DFT results

1. rhombohedral MnNiSe3 (R-3): PBEsol magnetization M 0.52 μ_B/atom
2. Bi2O2ClBr, neutral Br vacancy (VBr) in a sheet, under -2% of biaxial strain in its plane, 24-atom cell: WC (remark: doubtful: the moment doesn't fit the electron count, so bands are partly filled on this k-mesh) M_tot per cell 0.778 Bohr magnetons, maximum site-projected spin moment 0.019 Bohr magnetons
3. TaTi2O6 (P42/mnm): SevenNet-l3i5 (machine-learned potential) softest optical mode frequency at q = 0 (negative if unstable) 65.91 cm^-1
4. monoclinic ZrMoS2Te2 (Cm), freestanding sheet, 2 layers: r2SCAN+D3(BJ) (remark: doubtful) workfunction 5.83 eV
5. (311)-oriented L12 NbRh3 surface, 5.8 Å film: r²SCAN calculated VBM–CBM gap 0.00 eV
6. In3Ga2Al3N8 (Cmm2), neutral H interstitial, 32-atom cell: PBEsol calculated max. energy gap near E_F 1.030 eV, calculated HOMO-LUMO gap 0.000 eV
7. orthorhombic yttrium indium oxide, Ti incorporated on the In sublattice (TiIn), 1 in 8: r2SCAN+D3(BJ) M_tot per cell 1 Bohr magnetons, maximum site-projected spin moment 0.712 Bohr magnetons
8. PbSnO3 (C2/m), (100) surface, 12.6 Å film: WC IP 6.35 eV